Simulation summary

Calculations on WNiRh2 (Pmmn) with DFT-r2SCAN yield an elastic constant (C11) of 517 GPa, an elastic constant (C12) of 184 GPa, an elastic constant (C13) of 219 GPa, an elastic constant (C22) of 467 GPa, an elastic constant (C23) of 203 GPa and an elastic constant (C33) of 452 GPa. With DFT-r2SCAN, we obtain for ZnP2N4 (R-3) a bulk modulus of 226 GPa. With DFT-r2SCAN, we obtain for Cr1 Rh3 (Pm-3m) an energy of formation of -0.15 eV/atom. Calculations on B2 Ni3 Sc1 (Imma) with DFT-r2SCAN yield a bulk modulus of 220 GPa. With DFT-r2SCAN, we obtain for Pd4 Pt1 Ti2 (C2/m) a colour CIELAB (L*) of 80, a colour CIELAB (a*) of 1, a colour CIELAB (b*) of -2 and a colour CIELAB (C*) of 2. With DFT-HSE06, we obtain for Al1 F8 Pb2 Tl1 (P-1) a calculated least direct gap of 5.33 eV, a calculated band gap with spin-orbit coupling of 5.08 eV and a calculated least direct gap with spin-orbit coupling of 5.08 eV. Calculations on Mo2 Nb1 W1 (Immm) with DFT-r2SCAN yield a states at the Fermi level per eV per atom of its element (Nb 4d) of 0.31, a states at the Fermi level per eV per atom of its element (W 5d) of 0.28 and a states at the Fermi level per eV per atom of its element (Mo 4d) of 0.36. With DFT-r2SCAN, we obtain for Ca5 Sn1 Zn2 (I4/mcm) a shear modulus of 17.2 GPa, a Young's modulus of 43.8 GPa, a Poisson ratio of 0.28, a density of 3.12 g/cm³, a hydrostatic bulk modulus of 32.6 GPa and a universal anisotropy index of 1.1.